Simulation summary

* BaCa2(AsO4)2 (R-3): r2SCAN shifted to the HSE06 gap E_onset (direct absorption, α = 1/μm) 6.13 eV, theoretical offset of the absorption onset above the band gap 0.14 eV, E_onset (direct absorption, α = 10/μm) 6.81 eV, direct contribution to the absorption coefficient at 589 nm 0.00 per μm, η_max of an ideal 0.5 μm thick solar cell (direct transitions only) 0.0 %
* C7H5O2Cl (No. 4): r2SCAN+rVV10 shifted to the HSE06 gap E_onset (direct absorption, α = 1/μm) 3.46 eV, theoretical offset of the absorption onset above the band gap 0.01 eV, E_onset (direct absorption, α = 10/μm) 3.48 eV, direct contribution to the absorption coefficient at 589 nm 0.00 per μm, η_max of an ideal 0.5 μm thick solar cell (direct transitions only) 1.4 %
* Th2O(PO4)2 (No. 64): r2SCAN shifted to the HSE06 gap E_onset (direct absorption, α = 1/μm) 7.25 eV, theoretical offset of the absorption onset above the band gap 0.30 eV, E_onset (direct absorption, α = 10/μm) 7.46 eV, direct contribution to the absorption coefficient at 589 nm 0.00 per μm, η_max of an ideal 0.5 μm thick solar cell (direct transitions only) 0.0 %
* C5H7Cl2N5O (No. 62): r2SCAN+rVV10 shifted to the HSE06 gap E_onset (direct absorption, α = 1/μm) 4.52 eV, theoretical offset of the absorption onset above the band gap 0.08 eV, E_onset (direct absorption, α = 10/μm) 4.57 eV, direct contribution to the absorption coefficient at 589 nm 0.00 per μm, η_max of an ideal 0.5 μm thick solar cell (direct transitions only) 0.0 %
* Mg2ScUO6 (No. 146): r2SCAN+U shifted to the HSE06 gap E_onset (direct absorption, α = 1/μm) 4.08 eV, theoretical offset of the absorption onset above the band gap 0.06 eV, E_onset (direct absorption, α = 10/μm) 5.60 eV, direct contribution to the absorption coefficient at 589 nm 0.00 per μm, η_max of an ideal 0.5 μm thick solar cell (direct transitions only) 0.0 %
* C10H14N2O6S2 (No. 14): r2SCAN+rVV10 shifted to the HSE06 gap E_onset (direct absorption, α = 1/μm) 3.74 eV, theoretical offset of the absorption onset above the band gap 0.00 eV, E_onset (direct absorption, α = 10/μm) 3.88 eV, direct contribution to the absorption coefficient at 589 nm 0.00 per μm, η_max of an ideal 0.5 μm thick solar cell (direct transitions only) 0.4 %
* MgSO3 (Pnma): r2SCAN shifted to the HSE06 gap E_onset (direct absorption, α = 1/μm) 7.12 eV, theoretical offset of the absorption onset above the band gap 0.47 eV, E_onset (direct absorption, α = 10/μm) 7.41 eV, direct contribution to the absorption coefficient at 589 nm 0.00 per μm, η_max of an ideal 0.5 μm thick solar cell (direct transitions only) 0.0 %
* MgMnF4 (P21/c): r2SCAN+U shifted to the HSE06 gap E_onset (direct absorption, α = 1/μm) 6.74 eV, theoretical offset of the absorption onset above the band gap 1.18 eV, E_onset (direct absorption, α = 10/μm) 7.29 eV, direct contribution to the absorption coefficient at 589 nm 0.00 per μm, η_max of an ideal 0.5 μm thick solar cell (direct transitions only) 0.0 %
* C9H12O5 (No. 2): r2SCAN+rVV10 shifted to the HSE06 gap E_onset (direct absorption, α = 1/μm) 6.30 eV, theoretical offset of the absorption onset above the band gap 0.10 eV, E_onset (direct absorption, α = 10/μm) 7.11 eV, direct contribution to the absorption coefficient at 589 nm 0.00 per μm, η_max of an ideal 0.5 μm thick solar cell (direct transitions only) 0.0 %
* Li3In(BO3)2 (No. 14): r2SCAN shifted to the HSE06 gap E_onset (direct absorption, α = 1/μm) 6.17 eV, theoretical offset of the absorption onset above the band gap 0.72 eV, E_onset (direct absorption, α = 10/μm) 6.77 eV, direct contribution to the absorption coefficient at 589 nm 0.00 per μm, η_max of an ideal 0.5 μm thick solar cell (direct transitions only) 0.0 %
* NiGaF6 (R-3): r2SCAN+U shifted to the HSE06 gap E_onset (direct absorption, α = 1/μm) 3.54 eV, theoretical offset of the absorption onset above the band gap 0.08 eV, E_onset (direct absorption, α = 10/μm) 3.66 eV, direct contribution to the absorption coefficient at 589 nm 0.00 per μm, η_max of an ideal 0.5 μm thick solar cell (direct transitions only) 1.1 %
* SrGeO3 (No. 15): r2SCAN shifted to the HSE06 gap E_onset (direct absorption, α = 1/μm) 5.26 eV, theoretical offset of the absorption onset above the band gap 0.39 eV, E_onset (direct absorption, α = 10/μm) 6.19 eV, direct contribution to the absorption coefficient at 589 nm 0.00 per μm, η_max of an ideal 0.5 μm thick solar cell (direct transitions only) 0.0 %
* Li6Pu2O7 (P-1): r2SCAN shifted to the HSE06 gap E_onset (direct absorption, α = 1/μm) 3.21 eV, theoretical offset of the absorption onset above the band gap 0.22 eV, E_onset (direct absorption, α = 10/μm) 3.29 eV, direct contribution to the absorption coefficient at 589 nm 0.00 per μm, η_max of an ideal 0.5 μm thick solar cell (direct transitions only) 2.6 %
* BaZnO2 (No. 62): r2SCAN shifted to the HSE06 gap E_onset (direct absorption, α = 1/μm) 4.04 eV, theoretical offset of the absorption onset above the band gap 0.10 eV, E_onset (direct absorption, α = 10/μm) 4.98 eV, direct contribution to the absorption coefficient at 589 nm 0.00 per μm, η_max of an ideal 0.5 μm thick solar cell (direct transitions only) 0.0 %
* Rb2UO2S2 (No. 12): r2SCAN+rVV10 shifted to the HSE06 gap E_onset (direct absorption, α = 1/μm) 2.77 eV, theoretical offset of the absorption onset above the band gap 0.06 eV, E_onset (direct absorption, α = 10/μm) 2.89 eV, direct contribution to the absorption coefficient at 589 nm 0.00 per μm, η_max of an ideal 0.5 μm thick solar cell (direct transitions only) 7.3 %
* MgScAlO4 (No. 160): r2SCAN shifted to the HSE06 gap E_onset (direct absorption, α = 1/μm) 6.19 eV, theoretical offset of the absorption onset above the band gap 0.07 eV, E_onset (direct absorption, α = 10/μm) 6.36 eV, direct contribution to the absorption coefficient at 589 nm 0.00 per μm, η_max of an ideal 0.5 μm thick solar cell (direct transitions only) 0.0 %